DFT results

When Sn on Al's site in rhombohedral LaAlO3 [R-3c] is calculated with DD-RSH-CAM, the Sn–O nearest-neighbour bond length for charge +1 is 2.00 Å and the Sn off-site displacement, q = +1 is 0.00 Å.

When tin incorporated on the strontium sublattice in cubic perovskite strontium titanium oxide is calculated with DD-RSH-CAM, the Sn–O nearest-neighbour bond length for charge +2 is 2.13 Å, the Sn off-site displacement, q = +2 is 0.59 Å, the Sn–O nearest-neighbour bond length for charge 0 is 2.23 Å and the Sn off-site displacement, q = 0 is 0.48 Å.

When tin incorporated on the aluminum sublattice in YAG (yttrium aluminum garnet) (on the 16a site with 6 O neighbours at a mean 1.92 Å) is calculated with HSE, the Sn–O nearest-neighbour bond length for charge +1 is 2.02 Å, the Sn off-site displacement, q = +1 is 0.00 Å, the Sn–O nearest-neighbour bond length for charge -1 is 2.30 Å and the Sn off-site displacement, q = -1 is 0.01 Å.

We ran r²SCAN on tin incorporated on the dysprosium sublattice in cubic dysprosium(III) oxide (on the 8a site with 6 O neighbours at a mean 2.28 Å) and found that its Sn–O nearest-neighbour bond length for charge +1 is 2.12 Å and its Sn off-site displacement, q = +1 is 0.00 Å.

We ran DD-RSH-CAM on Sn on Bi's site in Aurivillius-phase SrBi2Ta2O9 [Cmc21] and found that its Sn–O nearest-neighbour bond length for charge +1 is 1.97 Å, its Sn off-site displacement, q = +1 is 0.46 Å, its Sn–O nearest-neighbour bond length for charge -1 is 2.15 Å and its Sn off-site displacement, q = -1 is 0.08 Å.

When Sn on In's site in ZnInGaO4 [R3m] is calculated with r²SCAN, the Sn–O nearest-neighbour bond length for charge +1 is 2.10 Å and the Sn off-site displacement, q = +1 is 0.01 Å.

When tin incorporated on the hafnium sublattice in polar orthorhombic hafnium dioxide [Pca2_1] is calculated with HSE (remark: this charge state isn't settled), the Sn–O nearest-neighbour bond length for charge +2 is 2.00 Å, the Sn off-site displacement, q = +2 is 0.18 Å, the Sn–O nearest-neighbour bond length for charge 0 is 2.01 Å, the Sn off-site displacement, q = 0 is 0.07 Å, the Sn–O nearest-neighbour bond length for charge -2 is 2.16 Å and the Sn off-site displacement, q = -2 is 0.14 Å.

When tin incorporated on the titanium sublattice in lead zirconate titanate 50/50 [R3m] is calculated with HSE, the Sn–O nearest-neighbour bond length for charge 0 is 2.02 Å and the Sn off-site displacement, q = 0 is 0.09 Å.

We ran HSE on tin incorporated on the barium sublattice in tetragonal perovskite barium titanium oxide (remark: the perfect host is probably unstable at 0 K) and found that its Sn–O nearest-neighbour bond length for charge +2 is 2.04 Å, its Sn off-site displacement, q = +2 is 0.94 Å, its Sn–O nearest-neighbour bond length for charge +1 is 2.11 Å, its Sn off-site displacement, q = +1 is 0.81 Å, its Sn–O nearest-neighbour bond length for charge 0 is 2.26 Å and its Sn off-site displacement, q = 0 is 0.58 Å.

When tin incorporated on the titanium sublattice in rutile titania [P4_2/mnm] is calculated with DD-RSH-CAM, the Sn–O nearest-neighbour bond length for charge +2 is 1.93 Å, the Sn off-site displacement, q = +2 is 0.29 Å, the Sn–O nearest-neighbour bond length for charge +1 is 2.00 Å, the Sn off-site displacement, q = +1 is 0.09 Å, the Sn–O nearest-neighbour bond length for charge 0 is 2.03 Å and the Sn off-site displacement, q = 0 is 0.00 Å.

When tin incorporated on the silicon sublattice in quartz (silicon dioxide) [P3_221] is calculated with HSE (remark: this charge state isn't settled), the Sn–O nearest-neighbour bond length for charge 0 is 1.89 Å, the Sn off-site displacement, q = 0 is 0.11 Å, the Sn–O nearest-neighbour bond length for charge -2 is 2.05 Å and the Sn off-site displacement, q = -2 is 0.58 Å.

We ran HSE on tin incorporated on the silicon sublattice in sinoite (disilicon dinitride oxide) (remark: this charge state isn't settled) and found that its Sn–O nearest-neighbour bond length for charge 0 is 1.91 Å, its Sn off-site displacement, q = 0 is 0.13 Å, its Sn–N nearest-neighbour bond length for charge -2 is 2.06 Å and its Sn off-site displacement, q = -2 is 0.58 Å.

When tin incorporated on the zirconium sublattice in zirconium oxide [Pca2_1] is calculated with DD-RSH-CAM (remark: this charge state isn't settled), the Sn–O nearest-neighbour bond length for charge +2 is 1.97 Å, the Sn off-site displacement, q = +2 is 0.33 Å, the Sn–O nearest-neighbour bond length for charge 0 is 2.01 Å, the Sn off-site displacement, q = 0 is 0.12 Å, the Sn–O nearest-neighbour bond length for charge -2 is 2.18 Å and the Sn off-site displacement, q = -2 is 0.16 Å.

We ran DD-RSH-CAM on tin incorporated on the titanium sublattice in tetragonal lead titanium oxide (remark: this charge state isn't settled) and found that its Sn–O nearest-neighbour bond length for charge +2 is 1.98 Å, its Sn off-site displacement, q = +2 is 0.17 Å, its Sn–O nearest-neighbour bond length for charge 0 is 1.95 Å and its Sn off-site displacement, q = 0 is 0.04 Å.

When Sn on Hf's site in HfSiO4 [I41/amd] is calculated with r²SCAN, the Sn–O nearest-neighbour bond length for charge -2 is 2.29 Å and the Sn off-site displacement, q = -2 is 0.00 Å.

We ran DD-RSH-CAM on tin incorporated on the indium sublattice in bixbyite indium sesquioxide [Ia-3] (on the 8a site with 6 O neighbours at a mean 2.18 Å) and found that its Sn–O nearest-neighbour bond length for charge +1 is 2.08 Å and its Sn off-site displacement, q = +1 is 0.00 Å.

We ran HSE on tin incorporated on the gallium sublattice in β-gallia [C2/m] (on the 4i site with 6 O neighbours at a mean 2.00 Å) and found that its Sn–O nearest-neighbour bond length for charge +1 is 2.00 Å and its Sn off-site displacement, q = +1 is 0.01 Å.

We ran r²SCAN on tin incorporated on the tantalum sublattice in B-tantalum(V) oxide [C2/c] and found that its Sn–O nearest-neighbour bond length for charge 0 is 2.00 Å and its Sn off-site displacement, q = 0 is 0.16 Å.